Calculated properties

We ran TASK on r2SCAN+rVV10 geometries on the Ru/o-ZrO2/Ru stack in short circuit ((111)-oriented Pca2_1 film, (0001)-oriented metal) (6 cation planes thick, hcp Ru strained to fit the film, abrupt single-domain model, polarization counted from cubic fluorite, with 1/2 O removed and 1/2 N added for each outermost cation at its top interface) (remark: not checked against measurements) and found that its difference in average electron barrier height of the two interfaces (polarization up minus down) is -0.20 eV.
We ran PBEsol on r2SCAN+rVV10 geometries on a polar Pca2_1 Hf0.5Zr0.5O2(001) slab between the Ti faces of two TiN(111) electrodes shorted together (8 cation planes thick, ordered alloy, rock-salt TiN strained to fit the film, single domain, polarization counted from cubic fluorite, with Si in place of all the outermost cations at its top interface) (remark: not checked against measurements; an interface reacted) and found that its difference in average electron barrier height of the two interfaces (polarization up minus down) is -0.29 eV and its E_up − E_down per unit area is -0.05 J m-2.
When the W/o-HfO2/W stack in short circuit ((001)-oriented Pca2_1 film, (110)-oriented metal) (8 cation planes thick, bcc W strained to fit the film, abrupt single-domain model, polarization counted from cubic fluorite, with 1/2 H added for each outermost cation at its top interface) is calculated with TASK on r2SCAN+rVV10 geometries (remark: not checked against measurements), the difference in average electron barrier height of the two interfaces (polarization up minus down) is -0.17 eV.
When a shorted capacitor of tetragonal (P4mm) PbZr0.5Ti0.5O3 (001) between TiN(001) electrodes (16 cation planes thick, ending in (Zr,Ti)O2 below and PbO above, ordered alloy, rock-salt TiN strained to fit the film, abrupt single-domain model) is calculated with RPBE on r2SCAN+rVV10 geometries (remark: not checked against measurements; the electrode is strained by up to 5.5%; sensitive to spin; a band edge may be pinned at the Fermi level; carriers spilled into the film in r2SCAN+rVV10, so barriers and fields reflect a pinned band edge, not the interface; electrons in the film probably pin an interface's barrier), the difference in average electron barrier height of the two interfaces (polarization up minus down) is 0.38 eV.
When a shorted capacitor of polar (Pca21) Hf0.5Zr0.5O2 (001) on Ti-ended TiN(111) and under Nb-ended NbN(111) (8 cation planes thick, ordered alloy, rock-salt TiN and rock-salt NbN strained to fit the film, abrupt single-domain model, polarization counted from cubic fluorite) is calculated with TASK on r2SCAN+rVV10 geometries (remark: not checked against measurements; an electrode reconstructed; electrons in the film probably pin an interface's barrier), the difference in average electron barrier height of the two interfaces (polarization up minus down) is -0.15 eV.
We ran TASK on r2SCAN+rVV10 geometries on the CoSi2(001)/Pca2_1-Hf0.5Zr0.5O2(001)/CoSi2(001) junction in short circuit with Si termination of both electrodes (8 cation planes thick, ordered alloy, fluorite-type CoSi2 strained to fit the film, abrupt single-domain model, polarization counted from cubic fluorite, with 1/2 O removed and 1/2 N added for each outermost cation at its top interface) (remark: not checked against measurements; the electrode is strained by up to 5.1%) and found that its difference in average electron barrier height of the two interfaces (polarization up minus down) is 0.29 eV.
We ran r2SCAN+rVV10 on (0001)-oriented wurtzite Al0.67Sc0.33N between shorted (110)-oriented molybdenum electrodes (8 cation planes thick, ordered alloy with zigzag chains of the rarer cation, bcc Mo strained to fit the film, abrupt single-domain model, with Ta in place of the metal of the electrode's first plane at its top interface) (remark: not checked against measurements) and found that its difference in average electron barrier height of the two interfaces (polarization up minus down) is 0.15 eV, its E_up − E_down per unit area is 0.23 J m-2 and its top-electrode bias that makes the up and down polarization states degenerate, to first order is -0.10 V.
When a zero-bias junction of w-Al0.67Sc0.33N(0001) with Ti-terminated TiN(111) on both sides (8 cation planes thick, ordered alloy with zigzag chains of the rarer cation, rock-salt TiN strained to fit the film, single domain, with Al in place of the metal of the electrode's first plane at its top interface) is calculated with LDA on r2SCAN+rVV10 geometries (remark: not checked against measurements; the electrode is strained by up to 5.6%; an interface reacted), the difference in average electron barrier height of the two interfaces (polarization up minus down) is 0.01 eV and the E_up − E_down per unit area is -1.32 J m-2.
When the Ru/o-HfO2/Ru stack in short circuit ((111)-oriented Pca2_1 film, (0001)-oriented metal) (6 cation planes thick, hcp Ru strained to fit the film, abrupt single-domain model, polarization counted from cubic fluorite, with 1/2 O added and 1/2 H added for each outermost cation at its top interface) is calculated with r2SCAN+rVV10 (remark: not checked against measurements), the difference in average electron barrier height of the two interfaces (polarization up minus down) is -0.18 eV, the E_up − E_down per unit area is -0.27 J m-2 and the top-electrode bias that makes the up and down polarization states degenerate, to first order is 0.42 V.